Simulation summary

With r2SCAN+U, we obtain for gamma-MnO(OH) (space group P21/c) a maximum on-site magnetic moment of 3.33 μB, a magnetic polarization J of 0.00 T and an energy gain of the FM state over the most stable alternative spin configuration of -37 meV per magnetic atom.
With HSE, we obtain for LiLaO2 (space group P3m1) a calculated min. direct gap of 5.73 eV.